Simulation summary

## a Si dangling bond (backed by one Ge, one O and one Si) near the interface of HfO2/SiO2 on Si0.5Ge0.5(001) strained to Si, 0.7 Å into the Si0.5Ge0.5 from interface 1, the upper (001) face of Si0.5Ge0.5 against SiO2, total charge 0, reaction: Si• + NH3 → Si-NH2 + H
LC-ωPBE results
remark: one path at one site in one model; the released atom ends up bonded, not free; not checked against measurements
final-state energy on the reaction path, measured from the unreacted neutral dangling bond and isolated NH3: -0.33 eV